Calculated properties

| Formula | Symmetry | System | Functional | Remark | Result |
|---|---|---|---|---|---|
| cubic yttrium oxide | - | Hf-vacancy pair (Hf_Y–Vac_Y) | DFT-HSE06 | the host may rearrange around Hf_Y–v_Y(+2); the host may rearrange around v_Y(+2); a lower state of v_Y(+2) may be missing | binding energy (positive if they attract) (Fermi level at the host's own trapped hole's level) -0.44 eV |
| baddeleyite-type hafnium oxide | - | Ta-N pair (Ta_Hf–Nᵢ) | DFT-HSE06 | Ta_Hf–N_i can rearrange into a lower defect; N_i can rearrange into a lower defect | binding energy (positive if they attract) (Fermi level at the host's own trapped hole's level) -0.14 eV; binding energy (positive if they attract) (Fermi level at mid-gap) 0.55 eV; binding energy (positive if they attract) (between neutral defects) 2.53 eV |
| sapphire (alumina) | - | Ge-Hf pair (Ge_Al–Hf_Al) | PBE0 | some electrons of Ge_Al–Hf_Al(-4) may be the host's own; Ge_Al–Hf_Al(-4) may not be converged; the host may rearrange around Ge_Al–Hf_Al(-4); some electrons of Ge_Al(-3) may be the host's own | binding energy (positive if they attract) (Ge_Al(-3) + Hf_Al(-1) → Ge_Al–Hf_Al(-4)) 1.34 eV |
| monoclinic zirconia | P2₁/c | Cl-vacancy pair (Cl_O–Vac_Zr) | DFT-HSE06 | Cl_O–v_Zr(0) can rearrange into a lower defect; the host may rearrange around Cl_O–v_Zr(0); Cl_O–v_Zr can rearrange into a lower defect; the host may rearrange around v_Zr(0); v_Zr can rearrange into a lower defect | binding energy (positive if they attract) (between neutral defects) 5.34 eV |
| alpha-gallium nitride | - | S-Zn pair (S_N–Zn_Ga) | DFT-HSE06 | - | binding energy (positive if they attract) (S_N(+1) + Zn_Ga(-1) → S_N–Zn_Ga(0)) 0.84 eV |
| alpha-quartz SiO2 | P3221 | Mg on Si's site next to interstitial H | DFT-r2SCAN | the host may rearrange around Mg_Si–H_i(+1); the host may rearrange around Mg_Si(0) | binding energy (positive if they attract) (Mg_Si(0) + H_i(+1) → Mg_Si–H_i(+1)) 1.45 eV |
| β-silicon nitride | - | Al-C pair (Al_Si–C_Si) | DFT-HSE06 | the host may rearrange around Al_Si–C_Si(+1) | binding energy (positive if they attract) (Fermi level at the valence band's top) 0.63 eV |
| IGZO | P2/m | Mg-Zn pair (Mg_Zn–Zn_Ga), alloy with ordered site occupancy | PBE0 | - | binding energy (positive if they attract) (Mg_Zn(0) + Zn_Ga(0) → Mg_Zn–Zn_Ga(0)) 0.04 eV; binding energy (positive if they attract) (Mg_Zn(0) + Zn_Ga(-1) → Mg_Zn–Zn_Ga(-1)) 0.04 eV |
| diamond-cubic Ge | Fd-3m | Al on Ge's site next to interstitial H | DFT-r2SCAN | - | binding energy (positive if they attract) (Al_Ge(-1) + H_i(+1) → Al_Ge–H_i(0)) 0.65 eV |
| molybdenite (molybdenum disulfide) | P6₃/mmc | N-vacancy pair (N_S–Vac_S) | DFT-r2SCAN | - | binding energy (positive if they attract) (N_S(0) + v_S(0) → N_S–v_S(0)) 0.76 eV; binding energy (positive if they attract) (N_S(-1) + v_S(0) → N_S–v_S(-1)) 0.34 eV |
| cubic indium oxide | - | C-Ti pair (C_O–Ti_In) | DFT-r2SCAN | C_O–Ti_In(+7) has rearranged away from the named sites; the host may rearrange around C_O–Ti_In(+7); C_O–Ti_In(+7) may not be converged; C_O(+6) may not be converged | binding energy (positive if they attract) (C_O(+6) + Ti_In(+1) → C_O–Ti_In(+7)) -0.87 eV |
| 4H-SiC | P63mc | N on C's site next to a vacancy of Si | DFT-HSE06 | N_C–v_Si can rearrange into a lower defect; v_Si(-4) may not be converged; v_Si can rearrange into a lower defect | binding energy (positive if they attract) (Fermi level at the conduction band's bottom) 3.52 eV |
| zinc-blende ZnSe | F4̄3m | Al-vacancy pair (Al_Zn–Vac_Se) | DFT-HSE06 | the host may rearrange around Al_Zn–v_Se(-1) | binding energy (positive if they attract) (Al_Zn(+1) + v_Se(0) + 2 e⁻ → Al_Zn–v_Se(-1)) 0.82 eV |
| HZO | Pc | Sc-H pair (Sc_Hf–Hᵢ), alloy with ordered site occupancy | PBE0 | - | binding energy (positive if they attract) (Sc_Hf(0) + H_i(+1) → Sc_Hf–H_i(+1)) 0.22 eV; binding energy (positive if they attract) (Sc_Hf(-1) + H_i(+1) → Sc_Hf–H_i(0)) 0.41 eV; binding energy (positive if they attract) (Sc_Hf(-1) + H_i(-1) → Sc_Hf–H_i(-2)) -0.01 eV |
| rutile tin dioxide | - | N-Zn pair (N_O–Zn_Sn) | PBE0 | N_O–Zn_Sn(+5) may not be converged; N_O(+4) may not be converged; the host may rearrange around N_O(+4) | binding energy (positive if they attract) (N_O(+4) + Zn_Sn(+1) → N_O–Zn_Sn(+5)) 4.91 eV |
| hafnium silicate | I4₁/amd | Y-H pair (Y_Hf–Hᵢ) | DFT-r2SCAN | - | binding energy (positive if they attract) (Y_Hf(-1) + H_i(+1) → Y_Hf–H_i(0)) 0.49 eV; binding energy (positive if they attract) (Y_Hf(-1) + H_i(-1) → Y_Hf–H_i(-2)) -0.25 eV |
| wurtzite beryllium oxide | - | beryllium–oxygen divacancy (Vac_Be–Vac_O) | DFT-HSE06 | v_Be–v_O(-4) is lower with its parts further apart; v_Be–v_O(-4) may not be converged; some electrons of v_O(-4) may be the host's own; v_O(-4) has rearranged away from the named sites; v_O(-4) may not be converged; the host may rearrange around v_O(-4) | binding energy (positive if they attract) (Fermi level at the conduction band's bottom) -3.20 eV |
| β-gallium oxide | - | C-Hf pair (C_O–Hf_Ga) | DFT-HSE06 | C_O–Hf_Ga(+5) may not be converged; the host may rearrange around C_O–Hf_Ga(+5) | binding energy (positive if they attract) (C_O(+4) + Hf_Ga(+1) → C_O–Hf_Ga(+5)) -2.11 eV |
| zinc-blende gallium arsenide | F4̄3m | In-In pair (In_Ga–In_Ga) | DFT-HSE06 | - | binding energy (positive if they attract) (Fermi level at the valence band's top) -0.02 eV; binding energy (positive if they attract) (Fermi level at mid-gap) -0.02 eV; binding energy (positive if they attract) (Fermi level at the conduction band's bottom) -0.02 eV; binding energy (positive if they attract) (between neutral defects) -0.02 eV |